Calculated properties

Compound & System & Theory & Remark & Result \\
\hline
low-cristobalite SiO₂(101) carrying 4.9 single (Q³) SiOH groups per 100 Å² & reaction O-SiMe(NMe2)2* + NH3 → O-SiMe(NH2)(NMe2)* + HNMe2 (co-reactant's ligand exchange; following O-H* + SiMe(NMe2)3 → O-SiMe(NMe2)2* + HNMe2; the grafted Si is bonded to one O of the surface), calculated in a cell of 1.63 square nanometers & HSE06-D3(BJ)//r2SCAN+rVV10 with a CCSD(T) cluster correction & r2SCAN+rVV10 missed its lab check on barriers; a higher saddle may lie on the way; a lower path may exist & Ea (from the adsorbed state) 1.86 eV; energy of the transition state with respect to the infinitely separated reactants 1.20 eV; reverse energy barrier from the product state before desorption 1.53 eV \\
otherwise H-covered Ge(001)-2×1 & reaction F* + H* → HF(g) (recombinative desorption) at neighbouring atoms of two dimers in one row (Ge-F and Ge-H), 2.56 nm² cell & HSE06-D3(BJ)//r2SCAN+rVV10 with a ωB97M-V cluster correction & r2SCAN+rVV10 missed its lab check on barriers & activation energy 2.08 eV; energy barrier of the reverse surface reaction, from adsorbed products 0.40 eV; overall barrier height, largest energy difference between any state and a later, higher one, counting desorption 2.09 eV \\
(0001) surface of β-Si₃N₄ terminated by NH₂ (6.0 nm⁻²) and NH (6.0 nm⁻²) & etch step (*N)2(*NH)Si(SH) + HF(g) → (*N)2(*NH)SiF + H2S(g) (HF replacing SH), computational cell spanning 1.50 nm² in the surface plane & r2SCAN+rVV10 & this method missed its lab check on barriers & energy barrier from the adsorbed reactants to the transition state 2.06 eV \\
Si(111), with one H on each top Si atom & etch step OH(g) → OH (on its neighbour Si and a further Si), with the surface's Si-Si parted (the first reaction of OH• near the Si-Si back bond of (*Si)2Si(OH)2; once the site has reacted with 1 H2O), 1.15 nm² cell & r2SCAN+rVV10 & this method missed its lab check on barriers; a barrierless path may exist; a lower path may exist; another bond may react more easily; its electronic state is in doubt; semilocal DFT tends to lower or remove radicals' barriers & ΔE‡ from an intermediate 0.27 eV; ETS relative to the separated reactants -1.78 eV; energy barrier of the back reaction from an intermediate 0.03 eV; effective barrier, defined as the largest rise from any state to a later state 0.27 eV \\